DFT results

rev-vdW-DF2 predicts that the reaction Ru(EtCp)2* → Ru(cyclo[C(CHCH3)CHCHCHCH])(EtCp)* + H* on Ru(0001) precovered with 7.5 NH per nm² (slab cell with a surface area of 1.59 nm²) (remark: this method missed its lab check on clean surfaces' barriers) has a transition-state energy relative to the adsorbed reactant of 1.16 eV.